- Rb₂PbBr₄ in Pbam, No. 55: r²SCAN+rVV10 G 7 GPa, Young's modulus 19 GPa
- TlCa3InTe4 in P-3m1: r2SCAN G 20 GPa, Young's modulus 48 GPa
- K₃WS₄ in Pnma, No. 62: r2SCAN G 9 GPa, Young's modulus 24 GPa
- Ca₃MoO₆ in R3̄, No. 148: r2SCAN G 51 GPa, Young's modulus 135 GPa
- KPtVO₄ in C2/m, No. 12: r²SCAN+rVV10 G 15 GPa, Young's modulus 39 GPa
- La₁₀Si₈O₃ in P6/mmm, No. 191: r2SCAN G 51 GPa, Young's modulus 127 GPa
- Hf3Os4Ga in Im-3m: r2SCAN G 119 GPa, Young's modulus 306 GPa
- RbNa₂BiTe₃ in P2₁3, No. 198: r²SCAN+rVV10 G 8 GPa, Young's modulus 21 GPa